Calculations on a complex of a Mg-for-Hf substitution and an Y-for-Hf substitution (MgHf–YHf) in monoclinic hafnium oxide (most favourable atomic arrangement for each defect charge) with hybrid DFT (HSE06) (remark: the pair may not be bound; not checked against measurements) yield a ΔE_form at ε_vol = -1.5% (hydrostatic), q = -3, E_F at VBM of 212 meV, a ΔE_form at ε_vol = +1.5% (hydrostatic), q = -3, E_F at VBM of -176 meV, a formation energy at -2% (001) biaxial strain relative to the unstrained crystal, charge state -3, Fermi level at the valence band maximum of 531 meV, a formation energy at +2% (001) biaxial strain relative to the unstrained crystal, charge state -3, Fermi level at the valence band maximum of -443 meV, a ΔE^f (q = -3, E_F = E_v, σ ∥ [100], ε = -1%) of 174 meV and a ΔE^f (q = -3, E_F = E_v, σ ∥ [100], ε = +1%) of -175 meV.

Calculations on a complex of a La-for-Zr substitution and a Ti-for-Hf substitution (LaZr–TiHf) in ordered Hf₀.₅Zr₀.₅O₂ (Pc, No. 7) (alloy with ordered site occupancies, energetically preferred defect structure taken separately for each charge) with hybrid DFT (HSE06) (remark: not checked against measurements) yield a ΔE_form at ε_vol = -1.5% (hydrostatic), q = -1, E_F at VBM of 200 meV, a ΔE_form at ε_vol = +1.5% (hydrostatic), q = -1, E_F at VBM of -204 meV, a formation energy at -2% (001) biaxial strain relative to the unstrained crystal, charge state -1, Fermi level at the valence band maximum of 311 meV, a formation energy at +2% (001) biaxial strain relative to the unstrained crystal, charge state -1, Fermi level at the valence band maximum of -399 meV, a ΔE^f (q = -1, E_F = E_v, σ ∥ [100], ε = -1%) of 29 meV and a ΔE^f (q = -1, E_F = E_v, σ ∥ [100], ε = +1%) of -39 meV.

Calculations on a complex of an As-for-Si substitution and a native C interstitial (As_{Si}–Cᵢ) in 4H-silicon carbide (most favourable atomic arrangement for each defect charge) with hybrid DFT (HSE06) (remark: the spin is unsure; the pair may not be bound; not checked against measurements) yield a ΔE_form at ε_vol = -1.5% (hydrostatic), q = +1, E_F at VBM of 331 meV, a ΔE_form at ε_vol = +1.5% (hydrostatic), q = +1, E_F at VBM of -322 meV, a formation energy at -2% (001) biaxial strain relative to the unstrained crystal, charge state +1, Fermi level at the valence band maximum of 926 meV, a formation energy at +2% (001) biaxial strain relative to the unstrained crystal, charge state +1, Fermi level at the valence band maximum of -721 meV, a formation energy at -1% strain under [100] uniaxial stress relative to the unstrained crystal, charge state +1, energetically most favourable orientation, Fermi level at the valence band maximum of 129 meV and a formation energy at +1% strain under [100] uniaxial stress relative to the unstrained crystal, charge state +1, energetically most favourable orientation, Fermi level at the valence band maximum of -181 meV.

Calculations on Bi on Ge's site next to S on Ge's site in diamond-cubic Ge (Fd-3m) (in its lowest form at each charge) with hybrid DFT (HSE06) yield a ΔE_form at ε_vol = -1.5% (hydrostatic), q = +1, E_F at VBM of 99 meV, a ΔE_form at ε_vol = +1.5% (hydrostatic), q = +1, E_F at VBM of -100 meV, a ΔE_f at -2% biaxial strain in the (001) plane, lowest-energy defect orientation, q = +1, E_F = E_VBM of 245 meV, a ΔE_f at +2% biaxial strain in the (001) plane, lowest-energy defect orientation, q = +1, E_F = E_VBM of -20 meV, a formation energy at -1% strain under [110] uniaxial stress relative to the unstrained crystal, charge state +1, energetically most favourable orientation, Fermi level at the valence band maximum of 70 meV and a formation energy at +1% strain under [110] uniaxial stress relative to the unstrained crystal, charge state +1, energetically most favourable orientation, Fermi level at the valence band maximum of -39 meV.

With hybrid DFT (HSE06), we obtain for Hf on Al's site next to interstitial O in alpha-Al2O3 (R-3c) (in its lowest form at each charge) (remark: not checked against measurements) a ΔE_form at ε_vol = -1.5% (hydrostatic), q = +1, E_F at VBM of 473 meV, a ΔE_form at ε_vol = +1.5% (hydrostatic), q = +1, E_F at VBM of -458 meV, a formation energy at -2% (001) biaxial strain relative to the unstrained crystal, charge state +1, Fermi level at the valence band maximum of 1163 meV, a formation energy at +2% (001) biaxial strain relative to the unstrained crystal, charge state +1, Fermi level at the valence band maximum of -867 meV, a formation energy at -1% strain under [100] uniaxial stress relative to the unstrained crystal, charge state +1, energetically most favourable orientation, Fermi level at the valence band maximum of 83 meV and a formation energy at +1% strain under [100] uniaxial stress relative to the unstrained crystal, charge state +1, energetically most favourable orientation, Fermi level at the valence band maximum of -289 meV.

With hybrid DFT (HSE06), we obtain for Zn on Ga's site next to interstitial Li in beta-Ga2O3 (C2/m) (in its lowest form at each charge) (remark: not checked against measurements) a change in defect formation energy at -1.5% volumetric strain under hydrostatic deformation, charge state 0 of 151 meV, a change in defect formation energy at +1.5% volumetric strain under hydrostatic deformation, charge state 0 of -145 meV, a strain-induced shift in formation energy under -2% in-plane biaxial strain on (001), charge state q = 0 of 413 meV, a strain-induced shift in formation energy under +2% in-plane biaxial strain on (001), charge state q = 0 of -370 meV, a strain-induced shift in formation energy for charge state q = 0, uniaxial stress along [100], ε = -1% of 112 meV and a strain-induced shift in formation energy for charge state q = 0, uniaxial stress along [100], ε = +1% of -113 meV.

With hybrid DFT (HSE06), we obtain for As on Ga's site next to Be on Ga's site in zinc-blende GaAs (F-43m) (in its lowest form at each charge) a ΔE_form at ε_vol = -1.5% (hydrostatic), q = -1, E_F at VBM of -21 meV, a ΔE_form at ε_vol = +1.5% (hydrostatic), q = -1, E_F at VBM of 17 meV, a ΔE_f at -2% biaxial strain in the (001) plane, lowest-energy defect orientation, q = -1, E_F = E_VBM of -142 meV, a ΔE_f at +2% biaxial strain in the (001) plane, lowest-energy defect orientation, q = -1, E_F = E_VBM of -136 meV, a formation energy at -1% strain under [110] uniaxial stress relative to the unstrained crystal, charge state -1, energetically most favourable orientation, Fermi level at the valence band maximum of -86 meV and a formation energy at +1% strain under [110] uniaxial stress relative to the unstrained crystal, charge state -1, energetically most favourable orientation, Fermi level at the valence band maximum of -48 meV.